Crystal, Space group, System, Functional, Remark, Result
B2TaNbO8, #51, 2:2 superlattice, SevenNet-0 (machine-learned potential), -, bulk modulus K 247 GPa
SiGeO4, F-43m, 1 + 1 superlattice, GW (G0W0@PBE), -, computed band gap 7.84 eV
Hf2Zr2CN3, #12, 2:2 superlattice, PBEsol, -, electronic DOS in a window of about ±0.4 eV centered on the Fermi energy 0.274 states/eV per atom
Hf2WMoSi4, #25, -, PBEsol, -, electronic DOS in a window of about ±0.4 eV centered on the Fermi energy 0.462 states/eV per atom
Cd4SSe2Te, #47, -, LDA, -, E_f -0.42 eV/atom
Co2Ni2SiGe3, #6, 1:1 superlattice, r2SCAN, -, E_f -0.24 eV/atom
Bi2Te2Se, -, 2D sheet, rSCAN, -, electron affinity 4.44 eV
Bi2S3, -, "sheet, two layers, parallel, S over S", rev-vdW-DF2, -, electron affinity 5.51 eV
MoTe2, -, "2D sheet, untwisted bilayer, Te facing a hollow of the other layer", HSE06, doubtful, ionization potential 5.13 eV
LaGdGe2Sn2, #25, 2:2 superlattice, PBE, -, E_f -0.52 eV/atom
GaTe, -, 2D sheet, LDA, -, ionization potential 5.57 eV
SnSe2, -, "2D sheet, parallel-stacked bilayer with Se directly above non-interfacial Se", PBE+D3(BJ), -, electron affinity 5.29 eV